alpha-TiNI, v$_{N}$ center by r2SCAN+rVV10 with HSE06 band edges (remark: further charges may be stable) -> transition level above valence band (+3/+2) 0.29 eV, transition level below conduction band (+3/+2) 0.26 eV, transition level above valence band (+2/+1) 0.38 eV, transition level below conduction band (+2/+1) 0.16 eV
Y$_{6}$MgIn$_{5}$(010) slab [Cmmm, no. 65], Y$_{2}$In termination above In by r²SCAN -> tensile surface stress averaged over directions 1.2 N/m
BaCu$_{2}$GeS$_{4}$ [P3$_{1}$21, no. 152], v$_{Cu}$ center, Δμ at the growth limit of lowest defect ΔH$_{f}$ by r2SCAN with HSE06 band edges -> formation energy with Fermi level in mid gap 0.09 eV
Ni$_{7}$Ge$_{4}$(141) slab [Imm2, no. 44], NiGe termination above NiGe$_{2}$ and, on the other side, NiGe termination above 4 Ni by r²SCAN -> mean surface energy 1.61 J/m², mean tensile surface stress averaged over directions 1.9 N/m
K$_{3}$CeP$_{2}$S$_{8}$(100) slab [P2$_{1}$/c, no. 14], P termination above 2 S by r2SCAN+rVV10 -> filled surface states above valence top 0.15 eV, tensile surface stress averaged over directions 0.4 N/m
L12 LaPd$_{3}$(110) slab, LaPd termination above 2 Pd by r²SCAN -> work function 2.59 eV
tetragonal Ni2W(CN)8(112) slab [I4/mcm], top layer C2N2, then Ni2W2, from the bulk band edges by r²SCAN -> ionization energy 4.93 eV
rock-salt MgO, Ga$_{Mg}$ center by r²SCAN -> transition level above valence band (+1/-1) 4.91 eV
Cd$_{0.107}$Mg$_{0.893}$SiAs$_{2}$ [I$\bar{4}$2d, no. 122], random solid solution by r²SCAN -> mixing energy -0.2 meV/atom, interaction parameter -0.010 eV per shared site, density 3.75 g/cm³, volume above Vegard's law 0.0 %
monoclinic ZrO2 [P21/c], Ca on Zr's site next to Hf on Zr's site by HSE (remark: the host may rearrange around Ca_Zr–Hf_Zr(0)) -> net spin moment (charge 0) 0 μB
rhombohedral Al$_{4}$C$_{3}$(01$\bar{1}$5) slab [R$\bar{3}$m, no. 166], Al termination above Al and C, from the bulk band edges by r²SCAN -> ionization energy 3.90 eV
LaPtGe [I41md], (001) surface, ending in Pt over Ge by r²SCAN -> work function 4.62 eV